Calculated properties

| formula | space group | system | functional | remark | result |
|---|---|---|---|---|---|
| amorphous 1:3:6 indium-gallium-zinc oxide | - | Zn atom (neighbours O at 1.89, 2.04 and 2.06 Å; H at 1.66 Å; nearest metal Zn at 2.68 Å; 1.66 Å from the defect) at an O vacancy holding one H (charge +1; as H on metal; the missing O was bonded to 4 Zn; nearest metals Zn at 2.0 Å, Zn at 2.0 Å, Zn at 2.9 Å, Zn at 2.9 Å and Zn at 3.3 Å) | HSE06 on r²SCAN geometries | such values missed their lab check; a learned potential made the glass; the sign means little, as η is near 1 | quadrupole coupling C_Q of ⁶⁷Zn 18.4 MHz; field-gradient asymmetry η 0.96 |
| bare Ge(100), with buckled dimers (p(2×2)) | - | surface Ge atom (bonded to 3 Ge, and to Ru of the adsorbate; 0.3 Å below the adsorbate-free surface's top heavy atom) beside intact adsorbed RuCp2, coverage 0.78 per nm² | r²SCAN ΔSCF on r²SCAN+rVV10 geometries | its lab check passed, but had no case like this; partly dissociated, with a bond stretched by over 18%; a 3p hole stands in for the 3d one | core-level Ge 3d5/2 binding energy (from the vacuum level of the adsorbate-free surface, calibrated to one measured line) 33.34 eV; core-level Ge 3d5/2 binding-energy shift (relative to the substrate's own line) -0.46 eV; initial-state part of the Ge 3d5/2 shift (relative to the substrate's own line) -0.48 eV; final-state (screening) part of the Ge 3d5/2 shift (relative to the substrate's own line) 0.02 eV |
| zinc-blende SiGe | F-43m | interstitial Zn, an ordered alloy, charge +1, spin 1/2, about Td symmetry, nucleus: Ge with 4 Si at 2.40 to 2.41 Å, 4.9 Å from the atom with the most spin, mean of 4 alike | r²SCAN on HSE06 geometries | - | net spin on the atom (in its Voronoi cell) 0.039 electrons |
| zircon-type hafnium silicate | - | H in an interstitial position paired with an O vacancy ($\mathrm{H_{i}}$–$\mathrm{V_{O}}$), charge -1, atom: Hf with 1 H at 1.92 Å and 7 O at 2.15 to 2.53 Å, 1.8 Å from the defect | PBEsol ΔSCF on r²SCAN geometries | such values missed their lab check, which had only other elements; the frozen core may make Hf's shifts 10 to 20% too large | core-level Hf 4f binding-energy shift (relative to the perfect crystal) -1.04 eV |
| 4H-silicon carbide | - | Ta in an interstitial position ($\mathrm{Ta_{i}}$), 4H polytype, charge +2, spin 1/2, about Cs symmetry, nucleus: Ta with 6 C at 2.03 to 2.50 Å and 5 Si at 2.26 to 2.51 Å, part of the defect and with the most spin | DD-PBE0 on HSE06 geometries | - | net spin on the atom (in its Voronoi cell) 0.366 electrons |
| the gas-phase ligand exchange ReCl5 + SiH3N(CH3)2 → Re(N(CH3)2)Cl4 + SiH3Cl | - | - | r²SCAN-D4//ωB97X-D3(BJ) | not checked against measurements; strong spin-orbit coupling is left out | activation enthalpy at 298 K (from separated reactants, triplet path) -10.2 kJ/mol |
| bare θ-TaN(0001), Ta termination | - | ordered monolayer of the carboxylic acid C5H10O2 (R-COOH → RCOO* + ½ H2, R = butyl), 4.48 × 10¹⁴ molecules/cm², 1 per cell | optB88-vdW on rev-vdW-DF2 geometries | not checked against measurements; noisy by about 0.05 eV | work function of the uncoated surface 5.27 eV |
| HZO | No. 7 | O vacancy paired with Y on the Hf site (VO–YHf), polar orthorhombic phase, Hf and Zr in alternate (001) planes, charge 0, spin 1/2, on the O site with 2 Hf and 1 Zr at a mean 2.11 Å, about C1 symmetry, nucleus: Y with 7 O at 2.21 to 3.02 Å, part of the defect, 3.8 Å from the atom with the most spin | PBEsol on HSE06 geometries | the isotropic part lacks core polarization | isotropic ⁸⁹Y hyperfine coupling a -67.0 MHz; axial ⁸⁹Y hyperfine coupling b (A∥ = a + 2b) -5.64 MHz |
| alpha-Al2O3 | R-3c | Hf on Al's site next to interstitial H, net spin 0 μB at charge +2 and 1 μB at charge +1, in a metastable form at charge +2 | HISS | one charge is never the lowest (negative U); the pair isn't bound at some charges; one vibration describes it poorly; such barriers missed their lab check, and real ones can be far lower | classical capture barrier from the configuration-coordinate curves (hole capture at charge +1) 0.12 eV |
| reaction Mo(CH2CHCH2)Cp(CO)2* → Mo(cyclo[CCHCHCHCH])(CH2CHCH2)(CO)2* + H* on Mo(321) precovered with 6.6 CO per nm² | - | lateral cell area: 1.67 nm² | optB88-vdW//rev-vdW-DF2 | the same calculation in rev-vdW-DF2 missed its lab check on clean surfaces' barriers; the barrier may be far too high, as the path may not begin at the reactant's lowest pose; the barrier may be too low, as DFT didn't follow the whole path; any barrier to entering the layer is left out | energy of the transition state relative to the gas-phase reactant -2.02 eV |
| CH$_3$CH$_2$CH$_2$(a) → CH$_3$CHCH$_2$(a) + H(a) on the Al-terminated (10$\bar{1}$1) face of Ni$_2$Al$_3$ | - | - | harmonic transition-state theory on RPBE//rev-vdW-DF2 | - | log10 of the forward rate constant in s⁻¹ (200 °C) 2.0; log10 of the forward rate constant in s⁻¹ (300 °C) 3.9; log10 of the forward rate constant in s⁻¹ (400 °C) 5.3; log10 of the backward rate constant in s⁻¹ (300 °C, per site at unit coverages) 2.8 |
| α-cristobalite SiO$_2$(101) with a single-silanol surface concentration of 4.9 × 10¹⁴ cm⁻² | - | reaction Sn-O-H* + SiH(NMe2)3 → Sn-O-SiH(NMe2)2* + HNMe2 (next cycle's ligand exchange; following O-H* + SnCl4 → O-SnCl3* + HCl and then O-SnCl3* + H2O → O-SnCl2(OH)* + HCl and then O-SnCl2(OH)* + H2O → O-SnCl(OH)2* + HCl and then O-SnCl(OH)2* + H2O → O-Sn(OH)3* + HCl; the grafted Sn is bonded to one O and one OH of the surface), lateral cell size 1.63 nm² | r²SCAN+rVV10 | includes a rearrangement of the surface; the starting surface has a lower form | zero-point correction to the adsorption energy before reaction 0.06 eV |
| hydroxylated m-HfO$_2$($\bar{1}$11) with 2.3 terminal OH, 2.3 bridging OH and 2.3 H$_2$O per nm² | - | C atom (bonded to 3 F and C; one of 2 alike) of intact adsorbed hexafluoroacetylacetone (enol), adsorbate coverage of 0.76 per nm² | r²SCAN ΔSCF on r²SCAN+rVV10 geometries | not checked against measurements; at best metastable, as a reacted form is lower; a bond of the surface opens | core-level C 1s binding-energy shift (relative to C bonded to 3 F and C in gaseous Hhfac, a mean over 2 such atoms) -2.14 eV; initial-state part of the C 1s shift (relative to C bonded to 3 F and C in gaseous Hhfac, a mean over 2 such atoms) -0.87 eV; final-state (screening) part of the C 1s shift (relative to C bonded to 3 F and C in gaseous Hhfac, a mean over 2 such atoms) -1.27 eV |
| one carbon atom introduced into the amorphous W$_4$N structure | - | in one cell, at the highest saddle of the easiest endless path, with nearby atoms W 1.94, W 1.96, W 2.22, W 2.28, W 2.30 Å away, without zero-point energy | r2SCAN | not checked against measurements; the glass itself settled at a site, which makes this unsure; a cell of the glass isn't fully settled; the settled glass's own saddles weren't calculated, which makes the barrier unsure; a most stable site has a host atom moved to another place, and a lower one may have been missed; for H in metallic glasses such barriers are mostly above the measured ones; a learned potential made the glass | activation energy of diffusion 2.48 eV |
| gallium arsenide | - | Mn on the Ga site (MnGa), charge -1, spin 5/2, about Td symmetry, nucleus: As with 4 Ga at 2.44 to 2.45 Å, 6.2 Å from the atom with the most spin, mean of 12 alike | r²SCAN on HSE06 geometries | the isotropic part lacks core polarization; in a test radical the isotropic part was over 25% off the all-electron value | isotropic ⁷⁵As hyperfine coupling a 4.86 MHz; axial ⁷⁵As hyperfine coupling b (A∥ = a + 2b) 0.54 MHz |
| Si(100)-(2×1) with one NH$_2$ and one H coadsorbed on each dimer in a non-alternating arrangement along the row | - | Cl atom (bonded to Ta; one of 5 alike) of intact adsorbed TaCl5, adsorbate coverage of 0.85 per nm² | r²SCAN on r²SCAN+rVV10 geometries | less sure, as electrons probably drifted into a level that the hole pulls down | Bader charge of Cl (with the core hole, counting its charge) 0.08 e; adsorbate's gain of Bader electrons with the core hole (which overstates the charge transfer) 0.15 |